{"formula": "amorphous InGaZnO4 with one O atom replaced by F", "case": "charge -1, as a fluoride ion, with two electrons trapped near it, with F bonded to Ga at 1.86 Å, In at 2.42 Å", "xc": "r2SCAN", "remark": "a learned potential made the glass; in a larger cell the conduction band may take its electrons", "highest harmonic wavenumber of the defect with the host atoms frozen [cm-1]": 444, "Bader charge on that F atom [e]": -0.80}
{"formula": "monoclinic zirconia", "sg": "No. 14", "case": "substitutional Li on the Zr site, lowest-energy configuration for each charge state", "xc": "DD-r2SCAN", "remark": "not checked against measurements", "algebraically smallest eigenvalue of Pij, the elastic dipole tensor, in the -3 charge state with EF at the valence-band edge (positive if the crystal expands) [eV]": 1.7, "P2 (principal elastic dipole components ordered P1 ≤ P2 ≤ P3, positive = expansive), q = -3, EF = E_VBM [eV]": 2.1, "highest principal component of the elastic dipole tensor, P_max (charge state -3, Fermi level at the valence band maximum, positive for expansion of the host) [eV]": 15.2}
{"formula": "oxygen-deficient Al-doped rutile TiO2 (2 Ti-site Al and 1 O vacancy in 8 f.u.)", "case": "lowest-energy configuration found, (101) film coherently strained to IrO2, space group P1, ideal rutile axes", "xc": "PBEsol on r2SCAN+rVV10 geometries", "remark": "not checked against measurements", "average aluminum Born charge along a [e]": 3.48, "average Born effective charge of Al along the b axis [e]": 3.41, "avg. Al Born effective charge (BEC, cc component) [e]": 3.51, "average titanium Born charge along a [e]": 5.29, "average Born effective charge of Ti along the b axis [e]": 5.13, "avg. Ti Born effective charge (BEC, cc component) [e]": 6.38}
{"formula": "TaRhGe (tantalum rhodium germanide)", "sg": "No. 62", "case": "r²SCAN meta-GGA geometry, axes labelled c, a, b from longest to shortest", "xc": "PBEsol", "ballistic-limit conductance per cross-sectional area, current crossing the (111) plane [×10¹⁵ S/m²]": 0.136}
{"formula": "isolated neutral Rh–Cd diatomic system", "case": "lowest-energy state found, zero impact parameter, as a function of c.m. collision energy", "xc": "scalar-relativistic LDA", "remark": "not checked against measurements", "minimum interatomic separation R_min in a collision at 1000 eV [Å]": 0.701, "minimum interatomic separation R_min in a collision at 3000 eV [Å]": 0.504}
{"formula": "wurtzite aluminum nitride", "sg": "No. 186", "case": "H–O complex (H(i)–O(N)), charge +1, spin 1/2, about Cs symmetry, nucleus: N with 4 Al at 1.89 to 1.92 Å and 1 H at 2.14 Å, 2.14 Å from the atom with the most spin", "xc": "HSE06", "remark": "this charge is never the stable one", "¹⁴N isotropic hyperfine coupling constant [MHz]": 8.74, "¹⁴N dipolar HFCC A_dip (A∥ = A_iso + 2A_dip) [MHz]": 2.94, "e²Qq/h (¹⁴N) [MHz]": 0.21, "asymmetry parameter of the electric-field-gradient (EFG) tensor": 0.10, "∫(ρ↑ − ρ↓) dV over the atom's Voronoi cell [electrons]": 0.051, "Ns↑ − Ns↓ in the atom's PAW sphere [electrons]": 0.004}
{"formula": "zincblende Si0.5Ge0.5", "sg": "No. 216", "case": "P–P complex (P(Si)–P(Ge)), ordered alloy, ground-state structure in each charge state", "xc": "r2SCAN", "remark": "not checked against measurements", "V_rel (q = 0) [Å³]": -1.5, "rate of change of formation energy with (001) in-plane biaxial tensile strain at charge 0 [meV/%]": 10, "strain derivative of the defect formation energy for uniaxial stress along [110] (tensile strain positive), charge state 0, minimum over defect orientations [meV/%]": -59, "strain derivative of the defect formation energy for uniaxial stress along [110] (tensile strain positive), charge state 0, maximum over defect orientations [meV/%]": 69}
{"formula": "gaseous RuOCl", "case": "name: chlorooxoruthenium", "xc": "ωB97M-V//ωB97X-D3(BJ)", "remark": "a ground state's spin is unsure", "anion relaxation energy (E_relaxed − E_neutral geometry) [eV]": -0.39}
{"formula": "SiMe3F adsorbed on bare NiSi(010), in the setting Pnma, whose b is the shortest axis", "case": "molecular adsorption, coverage 0.89 nm⁻²", "xc": "vdW-DF2", "remark": "not checked against measurements; the thin slab distorts; the surface is metastable, as it has a lower form; at best metastable, as a reacted form is lower in r2SCAN+rVV10", "electronic adsorption energy ΔE_ads, exothermic negative [eV]": -0.37}
{"formula": "reaction of adsorbed hfac with adsorbed CH3OH to give adsorbed Hhfac and adsorbed CH3O on Rh(111)", "case": "Hhfac: hexafluoroacetylacetone (enol), hfac: hexafluoroacetylacetonate", "xc": "RPBE//rev-vdW-DF2", "remark": "a lower minimum lies just before the saddle; no saddle was found on the path", "peak energy of the proposed reaction pathway with respect to the separately adsorbed reactants [eV]": 0.35}
{"formula": "SiBr2I2 adsorbed on Si-terminated hexagonal MoSi2(10-11)", "xc": "rev-vdW-DF2", "d_Br–Si of the adsorbed species [Å]": 2.22, "maximum Si-I bond length within the adsorbate [Å]": 2.47}
{"formula": "Si–Si cleavage step in silicon wet etching by aqueous HO2⁻ (cluster model Si(SiH3)2(OH)-SiH3, no O–O cleavage)", "case": "microsolvated by 3 extra waters, 1 mol/L etchant, associative route", "xc": "LC-ωPBE-D3(BJ)/SMD//B3LYP-D4", "remark": "this method missed its lab check", "Gibbs free energy of the product complex relative to the separated reactants at 25 °C [kJ/mol]": -65.6}
{"formula": "m-hafnium oxide", "case": "substitutional Co on the Hf site, net magnetization 4 μB (q = -1), 3 μB (q = -2)", "xc": "HSE06", "remark": "such barriers missed their lab check, and real ones can be far lower", "nonradiative electron capture barrier in the Marcus approximation, charge state -1 before capture [eV]": 1.71}
{"formula": "isolated neutral Tc–W diatomic system", "case": "energy: CM frame, scattering: classical, potential: repulsive part, state: lowest found", "xc": "scalar-relativistic ωB97M-V", "remark": "not checked against measurements", "MTCS at 100 eV [Å²]": 4.62, "MTCS at 300 eV [Å²]": 3.19, "MTCS at 1000 eV [Å²]": 1.92, "MTCS at 3000 eV [Å²]": 1.08}
{"formula": "gas-phase dissociation GeMe2Cl2 → GeMe2Cl + Cl", "xc": "B2GP-PLYP-D3(BJ)//ωB97X-D3(BJ)", "remark": "not checked against measurements", "bond dissociation energy D_0 [eV]": 4.26}
{"formula": "B2 nickel monoaluminide", "case": "substitutional Pd on the Al site", "xc": "PBEsol", "remark": "not checked against measurements", "isotropic elastic dipole (positive for lattice expansion) [eV]": 2.1}
{"formula": "Si-terminated bare CoSi2(111) surface (outermost trilayer Si-Co-Si)", "case": "O atom (bonded to C, and to Si of the surface; O-C 1.39 Å, O-surface Si 1.75 Å) of intact adsorbed W(CO)6, surface coverage 0.91 nm⁻²", "xc": "PBEsol ΔSCF on r2SCAN+rVV10 geometries", "remark": "its lab check passed, but had no case like this; partly dissociated, with a bond stretched by over 18%; at best metastable, as a reacted form is lower", "O 1s core-level binding energy (CLBE, Fermi-level reference, aligned to one measured peak) [eV]": 531.12}
{"formula": "product adduct in the gas-phase ligand-exchange reaction of SiH2Cl2 with Al(CH3)3 to give SiHCl2CH3 and AlH(CH3)2", "case": "calculated as a singlet", "xc": "r2SCAN-D4//ωB97X-D3(BJ)", "remark": "not checked against measurements", "enthalpy change from the free reactants at 298 K [kJ/mol]": -47.8}
{"formula": "tantalum phosphide", "sg": "No. 109", "case": "free-standing (112) nanofilm (thickness 0.65 nm), asymmetric slab of 6 atomic layers, Ta-terminated top surface, T = 300 K, transport along [11-1]", "xc": "RPBE on rescaled r2SCAN geometries", "remark": "not checked against measurements; functionals differ widely on its moments", "ballistic electrical conductance per unit width with a rigid -0.2 eV shift of the Fermi level [G₀/nm]": 3.07, "ballistic electrical conductance per unit width with a rigid -0.1 eV shift of the Fermi level [G₀/nm]": 3.50, "ballistic electrical conductance per unit width with a rigid +0.1 eV shift of the Fermi level [G₀/nm]": 2.89, "ballistic electrical conductance per unit width with a rigid +0.2 eV shift of the Fermi level [G₀/nm]": 2.79}
{"formula": "the gas-phase reaction AlMe2Cl(OH2) → AlMe2Cl + H2O", "xc": "r2SCAN-D4//PBE0-D3(BJ)", "remark": "this method missed its lab check", "bond dissociation enthalpy at 298 K [kJ/mol]": 84.0}
{"formula": "HI adsorbed on Ir(111), with a quarter layer of O in fcc hollows (2×2)", "case": "coverage 0.98 per nm², intact", "xc": "RPBE", "remark": "at best metastable, as a reacted form is lower in r2SCAN+rVV10", "shortest I_ads–Ir_surf bond distance [Å]": 2.78}
{"formula": "the reaction CHCHCCHCH* → CHCHCCH* + CH* on Cu(111)", "xc": "r2SCAN+rVV10//rev-vdW-DF2", "remark": "not checked against measurements", "reaction energy with each species adsorbed separately [eV]": 1.46}
{"formula": "SiF2 adsorbed on α-cristobalite SiO2(101) with 4.9 single silanols per nm²", "case": "coverage 0.61 per nm², intact", "xc": "ωB97M-V//r2SCAN+rVV10", "remark": "the same calculation in r2SCAN+rVV10 missed its lab check; at best metastable, as a reacted form is lower in r2SCAN+rVV10", "electronic adsorption energy ΔE_ads, exothermic negative [eV]": -0.72}
{"formula": "indium gallium oxide (amorphous, 3 In per 1 Ga)", "case": "Ga atom (bonded to 4 O; 3.66 Å from the defect) at interstitial H (charge -1; as a hydroxyl; nearest metals In at 2.7 Å, In at 2.7 Å, In at 2.7 Å, Ga at 2.8 Å and In at 3.2 Å)", "xc": "LAK on r2SCAN geometries", "remark": "such values missed their lab check; a learned potential made the glass; metals trap two of the electrons, and in HSE06 such forms are almost never as stable as charge +1; includes a lasting rearrangement of the glass", "nuclear quadrupole coupling constant C_Q of ⁷¹Ga [MHz]": -17.2}